Simulation summary

| Crystal | Space group | Case | observed | Functional | Remark | Result |
|---|---|---|---|---|---|---|
| Fe<sub>2</sub>CdBa<sub>3</sub>O<sub>6</sub> | C2/m, #12 | - | - | SevenNet-l3i5 (machine-learned potential) | - | K<sub>0</sub> 78 GPa |
| ordered Hf<sub>0.5</sub>Ti<sub>0.5</sub>GeO<sub>4</sub> | Immm, #71 | - | - | GGA-PBE | - | crystal density 6.402 g/cm3; mean distance to the closest neighbouring atom 1.948 angstrom; lattice parameter a 5.986 angstrom; lattice parameter b 6.527 angstrom; c-axis length 6.633 angstrom; mean Ti–neighbor distance (6 nearest neighbors) 1.983 angstrom |
| ordered Mg<sub>0.5</sub>Zn<sub>0.5</sub>O | Cmmm, #65 | (100) face, 11.8 Å thin film | - | PET-OMat-S (machine-learned potential) | - | surface energy per unit area 2.6 J/m2 |
| Si4GeC3 | P-43m | neutral Si vacancy, 32-atom cell, from the pure elements | - | PET-OMAD-S (machine-learned potential) | - | E<sub>form</sub> 1.3 eV |
| Ni<sub>2</sub>PdSi<sub>6</sub> | Fmmm, #69 | - | - | r²SCAN | - | DOS within ~0.4 eV of E<sub>F</sub> 0.279 states/eV per atom |
| CuAl | P-6m2, #187 | - | - | r²SCAN | - | lattice parameter a 2.747 angstrom; c-axis length 4.056 angstrom |
| corundum-type In2O3 | R-3c | (0001) surface, 4.9 Å film | In2O3 (Ia-3): ionisation energy 8.15 eV | revPBE | - | ionization potential 5.6 eV |
| HfZnO<sub>3</sub> | C2/m, #12 | - | - | GGA-PBE | doubtful | m<sub>h</sub>* (harmonic average over directions) 2.610 m0 |